Calculated properties

Formula & Space group & Theory & Remark & Result \\
\hline
Li$_2$PaRb$_2$Te$_4$ & #12 & r²SCAN+rVV10 shifted to the HSE06 gap & - & refractive index at long wavelengths 2.24; electronic permittivity 5.04; refractive index at 589 nm 2.38; birefringence at long wavelengths 0.095; birefringence at 589 nm 0.125; onset of direct absorption at 1 per μm 3.22 eV \\
K5BrCl4 & C2/m & r²SCAN+rVV10 & - & hole mass (along b) 1.2 m_e; hole mass (along a) 29 m_e \\
BaCaMg$_2$ & #123 & r2SCAN & - & bulk modulus 20 GPa \\
Si$_4$Ti$_3$U$_2$ & #14 & r2SCAN & - & resistivity times mean free path along worst axis 40.9 ×10⁻¹⁶ Ω m²; spin polarisation of current 9 % \\
Cs4CuAgP2 & C2/m & r²SCAN+rVV10 & - & electron mass (at 6° from the normal to the bc plane) 0.31 m_e; electron mass (at 6° from c) 0.42 m_e; electron mass (along b) 0.52 m_e \\
Ag2Zn2F7 & P-1 & r2SCAN & - & mean electron mass 5.60 m_e \\
AuPd$_4$Y & #216 & r2SCAN & - & bulk modulus 149 GPa \\
Al$_2$PtSiSr & #107 & r2SCAN & - & energy of formation -0.8 eV/atom \\
As$_4$La$_2$Pd$_4$Sr & #47 & r2SCAN & - & reflectance (450 nm) 43 %; reflectance (550 nm) 41 %; reflectance (633 nm) 42 %; reflectance (650 nm) 42 % \\
NPtTi$_2$ & #63 & r2SCAN & - & reflectance (450 nm) 53 %; reflectance (550 nm) 56 %; reflectance (633 nm) 54 %; reflectance (650 nm) 55 % \\
1T-Se$_2$Zr & #164 & r²SCAN+rVV10 shifted to the HSE06 gap & - & refractive index at long wavelengths 3.22; electronic permittivity 10.3; refractive index at 589 nm 4.59; birefringence at long wavelengths 0.511; birefringence at 589 nm 0.832; onset of direct absorption at 1 per μm 1.86 eV \\
La$_2$O$_6$PdZn & #148 & r²SCAN + spin-orbit coupling & - & valence spin splitting 0.00 meV; valence spin splitting coefficient α 0.00 eV Å; conduction spin splitting 0.00 meV; conduction spin splitting coefficient α 0.00 eV Å \\
AlIrPtTi & #119 & r2SCAN & metallic, and in good metals electrons carry most of the heat & bulk over shear modulus 2.24; longitudinal sound speed 5.32 km/s; transverse sound speed 2.81 km/s; mean sound speed 3.15 km/s; Debye temperature 384 K; minimum lattice thermal conductivity 1.0 W/(m K) \\
Be$_{17}$Zr$_2$ & #166 & r2SCAN & - & interband ε2 (0.5 eV) 51; interband ε2 (0.75 eV) 33; interband ε2 (1 eV) 27; interband ε2 (1.25 eV) 26; interband ε2 (1.5 eV) 23; interband ε2 (2 eV) 19 \\
Ba$_5$Ni & #8 & r2SCAN & - & magnetisation 0.00 T; spin polarisation at Fermi level 1 % \\
CrO$_5$Pa & #5 & HSE06 & - & theoretical band gap 2.0 eV \\